DFT results

At the r²SCAN level, a Zn atom (bonded to 4 O; 3.29 Å from the defect) at interstitial H (charge -1; as H on metal; nearest metals In at 1.9 Å, Zn at 2.1 Å, Ga at 2.1 Å, Zn at 2.3 Å and In at 3.1 Å) in glassy InGaZnO₄ (remark: not checked against measurements; a learned potential made the glass; usually not the lowest form at this charge; without the cell's charged background, about 0.2 eV higher per unit of positive charge; with the core hole its sign may differ) shows an initial-state Zn 1s binding-energy shift (relative to its element's mean in the defect-free film) of -0.04 eV and an initial-state Zn 1s binding-energy shift (relative to the same atom without the defect) of -0.07 eV.

At the r²SCAN level, a Zn atom (bonded to 4 O; 3.62 Å from the defect) at an O vacancy (charge 0; the missing O was bonded to 4 Zn; nearest metals Zn at 1.5 Å, Zn at 1.9 Å, Zn at 2.2 Å, Zn at 2.3 Å and Zn at 3.3 Å) in a-InZnO (In:Zn = 1:3) (remark: not checked against measurements; a learned potential made the glass; includes a lasting rearrangement of the glass; with the core hole its sign may differ) shows an initial-state Zn 1s binding-energy shift (relative to its element's mean in the defect-free film) of 0.00 eV and an initial-state Zn 1s binding-energy shift (relative to the same atom without the defect) of 0.03 eV.

According to r²SCAN, a Zn atom (bonded to 4 O; 3.88 Å from the defect) (the lower in shift of 2 such) at an O vacancy holding one H (charge -1; as H on metal; the missing O was bonded to 4 Zn; nearest metals Zn at 1.8 Å, Zn at 1.8 Å, Zn at 2.2 Å, Zn at 2.7 Å and Zn at 3.3 Å) in a-GaZnO (Ga:Zn = 1:5) (remark: not checked against measurements; a learned potential made the glass; metals trap two of the electrons, and in HSE06 such forms are almost never as stable as charge +1; without the cell's charged background, about 0.2 eV higher per unit of positive charge; with the core hole its sign may differ) has an initial-state Zn 1s binding-energy shift (relative to its element's mean in the defect-free film) of -0.14 eV and an initial-state Zn 1s binding-energy shift (relative to the same atom without the defect) of -0.03 eV.

According to r²SCAN, a Zn atom (bonded to 5 O; 2.83 Å from the defect) at interstitial H (charge +1; as a hydroxyl; nearest metals In at 2.5 Å, In at 2.6 Å, Zn at 2.7 Å, In at 2.8 Å and Zn at 2.8 Å) in amorphous In-Ga-Zn oxide (In:Ga:Zn = 1:1:2) (remark: not checked against measurements; a learned potential made the glass; without the cell's charged background, about 0.2 eV higher per unit of positive charge; with the core hole its sign may differ) has an initial-state Zn 1s binding-energy shift (relative to its element's mean in the defect-free film) of 0.03 eV and an initial-state Zn 1s binding-energy shift (relative to the same atom without the defect) of 0.23 eV.

According to r²SCAN, a Zn atom (bonded to 4 O; 2.56 Å from the defect) at an O vacancy (charge +2; the missing O was bonded to 2 In and 2 Zn; nearest metals In at 2.5 Å, Zn at 2.6 Å, Zn at 2.6 Å, Zn at 2.6 Å and In at 2.7 Å) in amorphous In-Ga-Zn oxide (In:Ga:Zn = 5:1:6) (remark: not checked against measurements; a learned potential made the glass; without the cell's charged background, about 0.2 eV higher per unit of positive charge; with the core hole its sign may differ) has an initial-state Zn 1s binding-energy shift (relative to its element's mean in the defect-free film) of -0.06 eV and an initial-state Zn 1s binding-energy shift (relative to the same atom without the defect) of 0.06 eV.

At the r²SCAN level, a Zn atom (bonded to 4 O; 3.36 Å from the defect) at an O vacancy holding one H (charge +1; as H on metal; the missing O was bonded to 3 In; nearest metals In at 2.1 Å, In at 2.2 Å, In at 2.6 Å, Zn at 3.3 Å and Zn at 3.5 Å) in amorphous 3:1:2 indium-gallium-zinc oxide (remark: not checked against measurements; a learned potential made the glass; without the cell's charged background, about 0.2 eV higher per unit of positive charge; with the core hole its sign may differ) shows an initial-state Zn 1s binding-energy shift (relative to its element's mean in the defect-free film) of 0.38 eV and an initial-state Zn 1s binding-energy shift (relative to the same atom without the defect) of 0.09 eV.

At the r²SCAN level, a Zn atom (bonded to 5 O; 3.90 Å from the defect) at interstitial H (charge -1; as H on metal; nearest metals Zn at 1.7 Å, Zn at 1.8 Å, In at 2.4 Å, In at 3.2 Å and Ga at 3.2 Å) in amorphous 4:2:3 indium-gallium-zinc oxide (remark: not checked against measurements; a learned potential made the glass; usually not the lowest form at this charge; includes a lasting rearrangement of the glass; without the cell's charged background, about 0.2 eV higher per unit of positive charge; with the core hole its sign may differ) shows an initial-state Zn 1s binding-energy shift (relative to its element's mean in the defect-free film) of 0.06 eV and an initial-state Zn 1s binding-energy shift (relative to the same atom without the defect) of 0.08 eV.

At the r²SCAN level, a Zn atom (bonded to 4 O; 3.37 Å from the defect) at an O vacancy holding one H (charge +1; as H on metal; the missing O was bonded to 1 Ga and 3 Zn; nearest metals Ga at 1.7 Å, Zn at 1.9 Å, Zn at 2.5 Å, Zn at 2.6 Å and Zn at 3.2 Å) in amorphous 1:1:4 indium-gallium-zinc oxide (remark: not checked against measurements; a learned potential made the glass; includes a lasting rearrangement of the glass; without the cell's charged background, about 0.2 eV higher per unit of positive charge; with the core hole its sign may differ) shows an initial-state Zn 1s binding-energy shift (relative to its element's mean in the defect-free film) of -0.35 eV and an initial-state Zn 1s binding-energy shift (relative to the same atom without the defect) of -0.22 eV.

According to r²SCAN, a Zn atom (bonded to 4 O; to 5 O without the defect; 3.99 Å from the defect) at an O vacancy (charge 0; the missing O was bonded to 2 In and 1 Ga; nearest metals Ga at 1.6 Å, In at 1.7 Å, In at 2.2 Å, Zn at 2.7 Å and Ga at 2.7 Å) in amorphous In-Ga-Zn oxide (In:Ga:Zn = 1:3:2) (remark: not checked against measurements; a learned potential made the glass; with the core hole its sign may differ) has an initial-state Zn 1s binding-energy shift (relative to its element's mean in the defect-free film) of -0.49 eV and an initial-state Zn 1s binding-energy shift (relative to the same atom without the defect) of 0.15 eV.

According to r²SCAN, a Zn atom (bonded to 4 O; 3.84 Å from the defect) (the lower in shift of 2 such) at an O vacancy holding one H (charge -1; as H on metal; the missing O was bonded to 2 Ga and 1 Zn; nearest metals Ga at 1.8 Å, Zn at 2.0 Å, Ga at 2.4 Å, Zn at 2.5 Å and Zn at 3.1 Å) in amorphous In-Ga-Zn oxide (In:Ga:Zn = 1:3:6) (remark: not checked against measurements; a learned potential made the glass; it may ionize in a larger cell; metals trap two of the electrons, and in HSE06 such forms are almost never as stable as charge +1; without the cell's charged background, about 0.2 eV higher per unit of positive charge; with the core hole its sign may differ) has an initial-state Zn 1s binding-energy shift (relative to its element's mean in the defect-free film) of -0.06 eV and an initial-state Zn 1s binding-energy shift (relative to the same atom without the defect) of 0.03 eV.

At the r²SCAN level, a Zn atom (bonded to 4 O; 3.71 Å from the defect) at an O vacancy (charge +2; the missing O was bonded to 2 Ga and 2 Zn; nearest metals Ga at 2.5 Å, Zn at 2.6 Å, Zn at 3.0 Å, Ga at 3.1 Å and Zn at 3.1 Å) in a-GaZnO (Ga:Zn = 1:1) (remark: not checked against measurements; a learned potential made the glass; without the cell's charged background, about 0.2 eV higher per unit of positive charge; with the core hole its sign may differ) shows an initial-state Zn 1s binding-energy shift (relative to its element's mean in the defect-free film) of -0.79 eV and an initial-state Zn 1s binding-energy shift (relative to the same atom without the defect) of -0.05 eV.